At the r2SCAN+rVV10 with HSE06 band edges level, a vacant Mg site (VMg) in Mg2HgSe3 (space group Cc) (site 4a at 0.0 0.25 0.5, in the growth that favours it most) shows an E_f(q = -2, EF = E_VBM) of 4.08 eV.
At the r2SCAN with HSE06 band edges level, N replacing O (NO) in TiSn9O20 (space group C2/m) (site 4i at 0.06 0 0.25) (remark: further charges may be stable) shows a PL FWHM (300 K, hole capture, initial charge -1) of 0.66 eV.
At the r2SCAN level, the (001) face of Ca4GaNbO8 (space group P21/c) (terminated by O over O and CaO, from the bulk band edges) shows an EA of 1.81 eV.
According to r2SCAN, the (101) surface of Ca5Ag2Ga (space group I4/mcm) (ending in half a plane of Ca over Ca and Ag) has a direction-averaged surface stress (tensile positive) of 0.6 N/m.
At the r2SCAN+U level, a randomly substituted solid solution of Mg0.25Co0.75F2 (space group P42/mnm) shows a formation energy of -2.73 eV/atom.
According to r2SCAN, the (001) face of BaNi2Ge (space group Pmmn) (terminated by Ba over Ni2Ge) has a work function φ of 1.59 eV.
At the HSE06 level, an interstitial H atom (H_i) in brannerite CdV2O6 shows a (+/0) donor level above the valence band of 2.06 eV and a (+/0) donor level below the conduction band of 1.63 eV.
At the r2SCAN level, Ge64O (space group P-43m) shows a volume of 22.6 Å³ per atom.
According to r2SCAN, the complex formed by Ta replacing Hf and N replacing O (TaHf–NO) in baddeleyite-type HfO2 has a metastable (4+/3+) transition level above the valence band of -0.06 eV, a metastable (3+/2+) triple donor level above the valence band of 0.79 eV, a metastable (2+/+) double donor level above the valence band of 0.54 eV and a metastable (+/0) donor level above the valence band of 0.56 eV.
According to r2SCAN with HSE06 band edges, Ni on Al's site in Ag2Al2TeS3 (space group C2) (remark: further charges may be stable) has a (0/-) acceptor level above the valence band of 1.05 eV and a (0/-) acceptor level below the conduction band of 1.55 eV.
At the HSE06 level, Al on Si's site next to Mg on Si's site in alpha-quartz SiO2 (space group P3221) (remark: the host may rearrange around Al_Si–Mg_Si(0); the host may rearrange around Mg_Si(0)) shows a pairing energy (neutral defects, energy cost of separating the pair) of 1.98 eV.
At the r2SCAN+U level, the (100) face of Ca2V3O8 (space group C2/m) (terminated by Ca over 4 O, from the bulk band edges) shows an ionization energy of 2.44 eV.
At the r2SCAN level, the (001) face of K2Mn3S4 (space group P2/c) (terminated by half a plane of KMn over S, from the bulk band edges) shows an EA of 1.63 eV.
At the r2SCAN level, the (0001) face of TmCo3B2 (space group P6/mmm) (terminated by half a plane of Co over TmB2) shows a work function φ of 4.09 eV.
According to DD-RSH-CAM, antisite Cu on the Y sublattice (CuY) in Y3CuSiS7 (space group P63) (remark: further charges may be stable) has a (-/2-) double acceptor level above the valence band of 2.08 eV and a (-/2-) double acceptor level below the conduction band of 1.04 eV.
According to HSE06, the (001) face of CsCuBr3 (space group C2221) (terminated by CsBr over Br, from the bulk band edges) has an EA of 4.61 eV.
According to r2SCAN+U, the (010) face of GaV3O8 (space group Cm) (terminated by GaV3O8 over GaV3O8) has a displacement of surface gallium atoms away from the middle of the slab of -0.17 Å and a displacement of surface vanadium atoms away from the middle of the slab of -0.09 Å.
At the r2SCAN+rVV10 level, C9H11ClCu2O10 (space group Cmcm) shows a bulk interlayer spacing of 3.59 Å and a shortest distance between atoms in adjacent layers of 1.81 Å.
According to r2SCAN, the (100) face of CaTaO2N (space group Pmc21) (terminated by half a plane of CaO over O, from the bulk band edges) has an EA of 2.50 eV.
According to HSE06, O_i diffusion in Si3N4 (β-phase, 2- charge state) (remark: this method missed its lab check) has a migration energy along the [0 0 1] direction of 0.57 eV.
According to r2SCAN, the complex formed by an interstitial Cr atom and a substitutional Ga atom (Cr_i–Ga_Si) in diamond cubic Si has a pairing energy (Ga_Si′ + Cr_i^{•} → (Ga_Si–Cr_i)^{×}, energy cost of separating the pair) of 0.58 eV.
At the r2SCAN+rVV10 level, ScTa2S6 (space group C2/m) shows a volume of 20.7 Å³ per atom.
At the HSE06 level, a randomly substituted solid solution of Sb2S0.75Se2.25 (space group Pnma) shows a bandgap to the lowest conduction state at the zone-edge wave vector (0.5, 0, 0) of 1.75 eV and a conduction band edge near k = (0.04, 0.28, 0.01) relative to the VBM of 1.85 eV.
At the r2SCAN+rVV10 level, the (001) face of Ba2Ca2Bi2O (space group I4/mmm) (terminated by Ba over Bi) shows a direction-averaged surface stress (tensile positive) of 0.4 N/m.
According to HSE06, the (102) face of Ag2InBSe4 (space group I-4) (terminated by Se over Ag2InBSe2, from the bulk band edges) has an ionization energy of 5.96 eV.
According to r2SCAN, the (0001) face of NiAs-type MoN (terminated by half a plane of N over Mo) has a surface energy per unit area of 2.72 J/m².
At the r2SCAN level, a randomly substituted solid solution of B0.077Al0.923P (space group F-43m) shows a volume of 19.8 Å³ per atom.
According to r2SCAN+rVV10, a random alloy of W0.872Te0.128S2 (space group R3m) (remark: The semilocal gap was 0.10 eV narrower at other k-points than at the end members' valleys, so the gap is too wide by about that) has a mixing enthalpy ΔH_mix of 79.6 meV atom⁻¹, a ΔH_mix/[x(1 − x)] of 2.136 eV per shared site, a volumetric mass density of 7.02 g cm⁻³ and an excess volume over the linear Vegard interpolation between end members of 0.8 %.
According to HSE06, the (110) face of Ni2Ge3O8 (space group C2/m) (terminated by O over O and Ni, from the bulk band edges) has an EA of 4.07 eV.
According to r2SCAN with HSE06 band edges, O replacing As (OAs) in ordered ZnGeAs0.5P1.5 (space group C2) (remark: further charges may be stable) has a (+/-) transition level above the valence band of 0.77 eV and a (+/-) transition level below the conduction band of 1.03 eV.
According to r2SCAN, the (101) face of SrAgSF (space group P4/nmm) (terminated by Sr over AgF) has a displacement of surface strontium atoms away from the middle of the slab of -0.24 Å.
At the HSE06 level, the complex formed by an interstitial H atom and Sc replacing Mg (H_i–Sc_Mg) in rock-salt MgO shows a (2+/0) transition level above the valence band of 4.02 eV and a (2+/0) transition level below the conduction band of 2.52 eV.